formula; space group; method; result
ThRh4B4; P42/nmc; DFT-r2SCAN; "EFG Vzz (B) -0.41 ×10²¹ V/m²; B-site field-gradient asymmetry parameter 0.24; absolute value of the nuclear quadrupole coupling constant of boron 0.403 MHz; highest zero-field quadrupole resonance frequency of the B nuclei 0.203 MHz"
TlAg3Cl2F6; C2/m; DFT-r2SCAN; "EFG Vzz (Tl) 20.4 ×10²¹ V/m²; Tl-site field-gradient asymmetry parameter 0.10; EFG Vzz (Cl) -17.3 ×10²¹ V/m²; Cl-site field-gradient asymmetry parameter 0.64; absolute value of the nuclear quadrupole coupling constant of chlorine 34.3 MHz; highest zero-field quadrupole resonance frequency of the Cl nuclei 18.3 MHz"
Ti5Co; P63/mmc; DFT-r2SCAN; "EFG Vzz (Co) 1.98 ×10²¹ V/m²; Co-site field-gradient asymmetry parameter 0.00; absolute value of the nuclear quadrupole coupling constant of cobalt 20.1 MHz; highest zero-field quadrupole resonance frequency of the Co nuclei 4.31 MHz"
Sr3Ge2B6O16; P-1; DFT-r2SCAN; "EFG Vzz (Ge) 3.42 ×10²¹ V/m²; Ge-site field-gradient asymmetry parameter 0.67; absolute value of the nuclear quadrupole coupling constant of germanium 16.2 MHz; highest zero-field quadrupole resonance frequency of the Ge nuclei 2.60 MHz"
Mg3WPd12; P4/mmm; DFT-r2SCAN; "EFG Vzz (W) -1.10 ×10²¹ V/m²; W-site field-gradient asymmetry parameter 0.00"
Fr2NaScCl6; Fm-3m; r²SCAN+rVV10; "EFG Vzz (Fr) 0.00 ×10²¹ V/m²; EFG Vzz (Na) 0.00 ×10²¹ V/m²; EFG Vzz (Sc) 0.00 ×10²¹ V/m²; EFG Vzz (Cl) 5.75 ×10²¹ V/m²; Cl-site field-gradient asymmetry parameter 0.00; absolute value of the nuclear quadrupole coupling constant of chlorine 11.4 MHz"
Sc2Zr4In3C3; C2/c; DFT-r2SCAN; "EFG Vzz (Sc) 1.73 ×10²¹ V/m²; Sc-site field-gradient asymmetry parameter 0.24; absolute value of the nuclear quadrupole coupling constant of scandium 9.22 MHz; highest zero-field quadrupole resonance frequency of the Sc nuclei 1.96 MHz"
Ag5GaAl; Cmcm; DFT-r2SCAN; "EFG Vzz (Ga) -6.73 ×10²¹ V/m²; Ga-site field-gradient asymmetry parameter 0.51; absolute value of the nuclear quadrupole coupling constant of gallium 27.8 MHz; highest zero-field quadrupole resonance frequency of the Ga nuclei 14.5 MHz; EFG Vzz (Al) 2.65 ×10²¹ V/m²; Al-site field-gradient asymmetry parameter 0.30"